First-principles data

* monoclinic ZnThWO$_6$ in Cm: HSE06 theoretical VBM–CBM gap 3.53 eV
* hexagonal LiBa$_2$AuSb$_2$ in P$\bar{6}$m2: r2SCAN+rVV10 theoretical VBM–CBM gap 0.00 eV
* cubic SnTe$_2$S$_6$ in Pa$\bar{3}$: r2SCAN+rVV10 theoretical VBM–CBM gap 1.66 eV
* K2HfF6 in P-62m: HSE06 theoretical VBM–CBM gap 9.33 eV
* monoclinic Na$_2$RuTaO$_6$ in P2$_1$/c: HSE06 theoretical VBM–CBM gap 1.27 eV
* monoclinic LuAgBr$_4$ in P2/c: HSE06 theoretical VBM–CBM gap 4.06 eV
* tetragonal CsSrSb in P4/nmm: HSEsol theoretical VBM–CBM gap 1.92 eV
* MoPt2-type WPt$_2$: r²SCAN theoretical VBM–CBM gap 0.00 eV
* Ti6Ru9Sn4 in I-4: HSE06 theoretical VBM–CBM gap 0.00 eV
* rhombohedral AgYSe$_2$ in R$\bar{3}$m: HSE06 theoretical VBM–CBM gap 2.49 eV
* hexagonal Mg$_2$Zr$_6$Pt in P$\bar{6}$2m: r²SCAN theoretical VBM–CBM gap 0.00 eV
* monoclinic ZrTiN$_2$Cl$_2$ in P2$_1$/m: DD-r2SCANH with spin-orbit coupling theoretical VBM–CBM gap 2.63 eV
* tetragonal IrVO$_4$ in P$\bar{4}$2$_1$m: r²SCAN theoretical VBM–CBM gap 0.00 eV
* hexagonal SmAuIn in P$\bar{6}$2m: r²SCAN (remark: 4f levels left out) theoretical VBM–CBM gap 0.00 eV
* orthorhombic rubidium lead trifluoride (RbPbF$_3$) in Pna2$_1$: r²SCAN theoretical VBM–CBM gap 4.34 eV
* rhombohedral lithium cyanate (LiOCN) in R3m: HSE06 theoretical VBM–CBM gap 6.35 eV
* orthorhombic Na$_2$FeNS in I2$_1$2$_1$2$_1$: r²SCAN theoretical VBM–CBM gap 0.59 eV
* monoclinic Lu$_2$TiO$_5$ in C2/m: HSE06 theoretical VBM–CBM gap 4.52 eV
* tetragonal NaMgSb in P4/nmm: DD-r2SCANH with spin-orbit coupling theoretical VBM–CBM gap 1.80 eV
* CsAgWSe4 in I-4: HSEsol theoretical VBM–CBM gap 2.11 eV
* K2CuAlP2 in P42/m: HSE06 theoretical VBM–CBM gap 2.35 eV
* triclinic Li$_2$Mn(OH)$_6$ in P1: r2SCAN+rVV10 theoretical VBM–CBM gap 3.30 eV
* cubic NaPrTe$_2$ in Fd$\bar{3}$m: HSE06 (remark: 4f levels left out) theoretical VBM–CBM gap 1.68 eV
* Mg2HfSe4 in Fd-3m: HSE06 theoretical VBM–CBM gap 3.07 eV